{"formula": "C10H14O4Pt", "sg": "No. 2", "case": "-2.4% biaxial strain in the (001) plane, other dimensions held", "xc": "HSE06+D3", "computed band gap [eV]": 3.58}
{"formula": "C8H6Se2", "sg": "No. 14", "xc": "rVV10", "computed band gap [eV]": 2.16}
{"formula": "AgYSTe", "sg": "No. 166", "xc": "HSE06", "computed band gap [eV]": 2.25}
{"formula": "TaSrCl7", "sg": "No. 11", "xc": "r2SCAN+rVV10", "computed band gap [eV]": 2.56}
{"formula": "H-phase AlTi2C", "case": "+2% uniaxial strain along [0001]", "xc": "PBEsol", "computed band gap [eV]": 0.00, "experiment": "unstrained AlTi2C (MAX phase, P63/mmc): band gap = 0 eV (a metal, no gap)"}
{"formula": "Co2Nb", "sg": "No. 194", "case": "-0.8% biaxial strain in the (0001) plane", "xc": "HSE06", "computed band gap [eV]": 0.00, "experiment": "unstrained Co2Nb (MgCu2 type, Fd-3m): band gap = 0 eV (a metal, no gap)"}
{"formula": "Al4CoHf2", "sg": "No. 8", "xc": "HSE12s", "computed band gap [eV]": 0.00}
{"formula": "Ga2TeS", "sg": "No. 160", "case": "-3% uniaxial strain along [1-100], other dimensions held", "xc": "r2SCAN+D3(BJ)", "computed band gap [eV]": 0.88}
{"formula": "Ni5Pt4", "sg": "No. 139", "case": "+1.6% biaxial strain in the (001) plane, other dimensions held", "xc": "PBEsol", "computed band gap [eV]": 0.00}
{"formula": "CdPb5S3Te3", "sg": "No. 156", "xc": "vdW-DF", "computed band gap [eV]": 0.74}
{"formula": "MoCrSm2O8", "sg": "No. 119", "case": "+1.5% uniaxial strain along [001]", "xc": "HSE06", "remark": "doubtful", "computed band gap [eV]": 0.64}
{"formula": "Pd9Mn7", "sg": "No. 139", "xc": "PBEsol+DMFT", "remark": "not the ground state", "computed band gap [eV]": 0.00}
{"formula": "Ta5WCo4", "sg": "P4/mmm", "xc": "PBEsol", "computed band gap [eV]": 0.00}
{"formula": "ZnCd2Mg2S5", "sg": "No. 8", "xc": "HSE06", "computed band gap [eV]": 3.16}
{"formula": "CH3Cl", "sg": "No. 14", "xc": "HSE06+D3(BJ)", "computed band gap [eV]": 7.02}
{"formula": "hexagonal InGaO3", "sg": "P63/mmc", "case": "+2.25% shear strain between [11-20] and [0001]", "xc": "DD-r2SCANH", "computed band gap [eV]": 4.10, "experiment": "unstrained InGaO3 (β-Ga2O3 type, C2/m): band gap = 3.3 eV (approximate)"}
{"formula": "MgSr2Se3", "sg": "No. 164", "case": "on the lattice of Sr2MgS3", "xc": "HSE06", "computed band gap [eV]": 2.69}
{"formula": "CoRu3NbTi3", "sg": "No. 99", "xc": "LDA+SOC", "computed band gap [eV]": 0.00}
{"formula": "Sn2Ag6Ca", "sg": "No. 123", "xc": "HSE06", "computed band gap [eV]": 0.00}
{"formula": "C14H10N4O4", "sg": "No. 2", "xc": "HSE06+D3", "computed band gap [eV]": 4.28}
{"formula": "Au2Pd6Re", "sg": "No. 12", "case": "+1% biaxial strain in the (010) plane, other dimensions held", "xc": "PBEsol", "computed band gap [eV]": 0.00}
{"formula": "Cu7Nb", "sg": "No. 225", "case": "on the lattice of CrCu7", "xc": "PBEsol+DMFT", "computed band gap [eV]": 0.00}
{"formula": "Ag2Pd9Cr", "sg": "No. 123", "case": "spins alternating (001) planes", "xc": "PBEsol", "remark": "doubtful: the cell isn't fully relaxed", "computed band gap [eV]": 0.00}
{"formula": "Be4CsAs3", "sg": "No. 123", "xc": "PBE0-1/3", "computed band gap [eV]": 2.17}